Computed values

Crystal  Space group  System  Method  Remark  m_h* (harmonic average over directions) [mₑ]
C6H4N2O  P21/c  at 1 GPa  mTASK  doubtful  4.235